Calculated properties

## MgTeO<sub>3</sub> (space group No. 62), holes in the valence band
r2SCAN + SOC results
900 K Seebeck coefficient when doped to 1e+18 carriers per cubic centimeter: 810 uV/K
900 K Seebeck coefficient when doped to 1e+19 carriers per cubic centimeter: 611 uV/K
900 K Seebeck coefficient when doped to 1e+20 carriers per cubic centimeter: 413 uV/K
900 K Seebeck coefficient when doped to 1e+21 carriers per cubic centimeter: 215 uV/K

## K<sub>2</sub>PtC<sub>2</sub> (potassium platinum carbide) (space group No. 164), holes in the valence band
HSE06 + SOC results
900 K Seebeck coefficient when doped to 1e+18 carriers per cubic centimeter: 738 uV/K
900 K Seebeck coefficient when doped to 1e+19 carriers per cubic centimeter: 552 uV/K
900 K Seebeck coefficient when doped to 1e+20 carriers per cubic centimeter: 353 uV/K
900 K Seebeck coefficient when doped to 1e+21 carriers per cubic centimeter: 148 uV/K

## KAu(SO<sub>4</sub>)<sub>2</sub> (space group No. 15), conduction-band electrons
r2SCAN + SOC results
remark: The electrons are so heavy that they may hop rather than move in bands, which the calculation assumes
900 K Seebeck coefficient when doped to 1e+18 carriers per cubic centimeter: -809 uV/K
900 K Seebeck coefficient when doped to 1e+19 carriers per cubic centimeter: -610 uV/K
900 K Seebeck coefficient when doped to 1e+20 carriers per cubic centimeter: -411 uV/K
900 K Seebeck coefficient when doped to 1e+21 carriers per cubic centimeter: -207 uV/K

## LaHfTaO6 (space group P-31c), holes
r2SCAN + SOC results
900 K Seebeck coefficient when doped to 1e+18 carriers per cubic centimeter: 824 uV/K
900 K Seebeck coefficient when doped to 1e+19 carriers per cubic centimeter: 625 uV/K
900 K Seebeck coefficient when doped to 1e+20 carriers per cubic centimeter: 427 uV/K
900 K Seebeck coefficient when doped to 1e+21 carriers per cubic centimeter: 232 uV/K

## ZrGeF<sub>6</sub> (space group No. 13), conduction-band electrons
r2SCAN + SOC results
remark: The electrons are so heavy that they may hop rather than move in bands, which the calculation assumes
900 K Seebeck coefficient when doped to 1e+18 carriers per cubic centimeter: -813 uV/K
900 K Seebeck coefficient when doped to 1e+19 carriers per cubic centimeter: -614 uV/K
900 K Seebeck coefficient when doped to 1e+20 carriers per cubic centimeter: -416 uV/K
900 K Seebeck coefficient when doped to 1e+21 carriers per cubic centimeter: -215 uV/K

## Sc<sub>2</sub>O<sub>2</sub>Se (space group No. 194), holes in the valence band
HSE06 + SOC results
900 K Seebeck coefficient when doped to 1e+18 carriers per cubic centimeter: 620 uV/K
900 K Seebeck coefficient when doped to 1e+19 carriers per cubic centimeter: 422 uV/K
900 K Seebeck coefficient when doped to 1e+20 carriers per cubic centimeter: 233 uV/K
900 K Seebeck coefficient when doped to 1e+21 carriers per cubic centimeter: 99 uV/K

## Ru2TiSi (space group Fm-3m), electrons
HSE06 + SOC results
900 K Seebeck coefficient when doped to 1e+18 carriers per cubic centimeter: -172 uV/K
900 K Seebeck coefficient when doped to 1e+19 carriers per cubic centimeter: -426 uV/K
900 K Seebeck coefficient when doped to 1e+20 carriers per cubic centimeter: -250 uV/K
900 K Seebeck coefficient when doped to 1e+21 carriers per cubic centimeter: -122 uV/K

## AgAlTeSe (space group Cc), holes
HSE06 + SOC results
900 K Seebeck coefficient when doped to 1e+18 carriers per cubic centimeter: 690 uV/K
900 K Seebeck coefficient when doped to 1e+19 carriers per cubic centimeter: 493 uV/K
900 K Seebeck coefficient when doped to 1e+20 carriers per cubic centimeter: 304 uV/K
900 K Seebeck coefficient when doped to 1e+21 carriers per cubic centimeter: 143 uV/K